{"compound": "nitrogen incorporated in place of oxygen in an amorphous Ga-Zn-O network (Ga-to-Zn ratio of 2 to 1)", "system": "at an O site originally bonded to Ga at 1.80 Å, Ga at 1.84 Å, Zn at 2.13 Å", "method": "r2SCAN meta-GGA", "remark": "a learned potential made the glass; not checked against measurements, and a related check on crystals missed; one site in one model", "energy change on filling the oxygen vacancy from ½N2 (charge 0 before and -1 after, Fermi level at the conduction band edge, negative if favourable) [eV]": 0.18, "energy change on filling the oxygen vacancy from ½N2 (charge +2 before and -1 after, Fermi level at the conduction band edge, negative if favourable) [eV]": -0.26}
{"compound": "F on O's site in amorphous Ga-Zn oxide (Ga:Zn = 5:1)", "system": "at an O site originally bonded to Ga at 1.84 Å, Ga at 1.88 Å, Ga at 1.90 Å", "method": "HSE06 hybrid DFT", "remark": "a learned potential made the glass; not checked against measurements; one site in one model", "energy change on filling the oxygen vacancy from ½F2 (charge 0 before and +1 after, Fermi level at the conduction band edge, negative if favourable) [eV]": -3.92, "energy change on filling the oxygen vacancy from ½F2 (charge +2 before and +1 after, Fermi level at the conduction band edge, negative if favourable) [eV]": -5.39}